Calculations on monoclinic Zr5Ta3Co2Ni2 [Cm, no. 8] with r²SCAN yield a Ta–neighbour distance averaged over the 15 closest atoms of 3.068 Å and a Zr–neighbour distance averaged over the 15 closest atoms of 3.087 Å.
Calculations on monoclinic ordered HfTa0.5Nb1.5WSi2 [Pm, no. 6] with r²SCAN yield a Ta–neighbour distance averaged over the 15 closest atoms of 3.029 Å and a Nb–neighbour distance averaged over the 15 closest atoms of 3.030 Å.